Simulation summary

compound; method; remark; adsorption energy from the free atom (negative if bound) [eV]
a single Ru adatom on Cu(111) with Zr in a quarter of its top layer; r2SCAN+rVV10; "this method missed its lab check on metal adatoms; the adatom is metastable, as it's lower once it enters or rearranges the surface; the added element's arrangement is assumed"; -5.175
isolated Bi adatom on Mo(110); RPBE; the same calculation in r2SCAN+rVV10 missed its lab check on metal adatoms; -3.745
a single Cu adatom on Ta(110) with Zr in a quarter of its top layer; r2SCAN+rVV10; "this method missed its lab check on metal adatoms; the slab's magnetism may be an artefact; the added element's arrangement is assumed"; -4.216
Mo/W(110) (single adatom, 1.5% biaxial tensile strain); RPBE; the same calculation in r2SCAN+rVV10 missed its lab check on metal adatoms; -5.214
single Ge adatom on clean Si(100)-p(2×2) with buckled dimers; r2SCAN+rVV10; "not checked against measurements; probably depends on the cell's size"; -3.858
isolated Co adatom on Ru(0001); RPBE; the same calculation in r2SCAN+rVV10 missed its lab check on metal adatoms; -3.540
a single Ir adatom on Ir(111) with Ga in a quarter of its top layer; RPBE; "the same calculation in r2SCAN+rVV10 missed its lab check on metal adatoms; the added element's arrangement is assumed"; -4.899